Compound, Space group, Case, Functional, Remark, Result
FePtCu2, "P4mm, No. 99", "(110) slab, 5.7-Å-thick slab", GGA-PBEsol, -, average nearest-neighbour interatomic distance 2.480 Å; distance between the top and bottom atomic planes of the slab 3.874 Å; shortest interatomic distance 2.426 Å
YPd2Au8, -, "thin (100)-oriented layer, slab thickness of about 7 Å, indexed in the ordered cell, Au atoms nearest the surface replaced with Li", GGA-PBEsol, -, average nearest-neighbour interatomic distance 2.712 Å; separation of the outermost nuclei along the surface normal 6.050 Å; first-neighbor distance from a substitutional site to the film's host atoms 2.783 Å
LiAlTe2, "I-42d, No. 122", "(110) slab, 20.2-Å-thick slab", HSE, -, average nearest-neighbour interatomic distance 2.631 Å; distance between the top and bottom atomic planes of the slab 18.81 Å; shortest interatomic distance 2.466 Å
RuBiAs, "P21/c, No. 14", "(010) slab, 9.7-Å-thick slab", r²SCAN, -, average nearest-neighbour interatomic distance 2.472 Å; distance between the top and bottom atomic planes of the slab 8.507 Å; shortest interatomic distance 2.340 Å
Y3PdAg2, "P-3m1, No. 164", "(11-20) slab, 10.0-Å-thick slab", r²SCAN, -, average nearest-neighbour interatomic distance 2.917 Å; distance between the top and bottom atomic planes of the slab 7.762 Å; shortest interatomic distance 2.814 Å
RbFeO6I, "P312, No. 149", "(11-20) slab, 5.0-Å-thick slab", r²SCAN, -, average nearest-neighbour interatomic distance 1.887 Å; distance between the top and bottom atomic planes of the slab 5.070 Å; shortest interatomic distance 1.626 Å
SrMnSi, -, "thin (100)-oriented layer, slab thickness of about 10 Å, indexed in the ordered cell, Sr atoms nearest the surface replaced with La", GGA-PBEsol, doubtful, average nearest-neighbour interatomic distance 2.531 Å; separation of the outermost nuclei along the surface normal 7.358 Å; first-neighbor distance from a substitutional site to the film's host atoms 2.860 Å
TiTaSn, -, "thin (001)-oriented layer, ~7 Å thick, outermost Sn replaced by Sb", GGA-PBEsol, -, average nearest-neighbour interatomic distance 2.796 Å; separation of the outermost nuclei along the surface normal 4.467 Å; first-neighbor distance from a substitutional site to the film's host atoms 2.797 Å